Simulation summary

* orthorhombic CoPaSi (100) surface (Pnma), NSP calculation: r²SCAN electron work function 4.36 eV
* tetragonal Si4Ti5 (302) surface (P41212): r²SCAN electron work function 4.36 eV
* trigonal Hf3In2S6 (0001) surface (P-31m): r²SCAN electron work function 3.43 eV
* cubic InMgNi (110) surface (F-43m), NSP calculation: r²SCAN electron work function 4.00 eV